DFT results

Q: What does G0W0 with spin-orbit coupling give for (C16H17ONSe)(C16H17O2N) (space group P1)?
A: The calculated band gap Eg is 4.73 eV.

Task: estimate the r2SCAN+U result for Cs3InNb4W4O24 (space group #1).
Answer: cell volume per atom 15.8 A^3/atom

Task: estimate the r2SCAN result for Co2Al9 (space group #14).
Answer: cell volume per atom 14.7 A^3/atom

Task: estimate the r2SCAN result for BaPtIn2 (space group Cmcm).
Answer: cell volume per atom 27.1 A^3/atom